First-principles data

crystal; symmetry; case; method; remark; result
monoclinic ZrO2; P21/c; Ta on Zr's site next to a vacancy of O, charge 0, spin 1/2, on the O site with 4 Zr at a mean 2.21 Å, about C1 symmetry, nucleus: Zr with 6 O at 2.08 to 2.22 Å, 3.34 Å from the atom with the most spin; HSE06; not checked against measurements; "quadrupolar coupling constant of ⁹¹Zr -40.8 MHz; asymmetry parameter of the electric-field-gradient (EFG) tensor 0.71"
hafnium zirconate; No. 7; Sr–N defect pair (Sr_Hf–N_O), polar orthorhombic phase, Hf and Zr in alternate (001) planes, charge 0, spin 1/2, on the O site with 2 Hf and 1 Zr at a mean 2.11 Å, about C1 symmetry, nucleus: Zr with 6 O at 1.99 to 2.26 Å and 1 N at 2.19 Å, 2.19 Å from the atom with the most spin; PBEsol on HSE06 geometries; -; "quadrupolar coupling constant of ⁹¹Zr -34.3 MHz; integrated spin magnetization in the atom's Voronoi volume -0.008 electrons"